Calculations on Ni2Pt (Immm) with PBEsol yield a density of states within about 0.2 eV of the Fermi level of 1.542 states/eV per atom, a mean Fermi velocity of 2.626 10⁵ m/s, a spin polarisation near the Fermi level of -71.69 % and a largest spin moment on one atom of 0.740 μB.

With PBE, we obtain for a thin (001)-oriented layer of YAs (roughly 12 angstroms thick) a density of states within about 0.2 eV of the Fermi level of 0.090 states/eV per atom.